Within HSE, Co1 Fe1 Mn3 Ni1 Pd2 (space group C2/m) (remark: doubtful: it includes the strain energy of another functional's geometry) is found to have a ΔH$_{mix}$ relative to Fe$_4$CoPd$_2$Ni (I4/mmm) and Mn$_4$CoPd$_2$Ni (I4/mmm) of -36.48 meV/atom.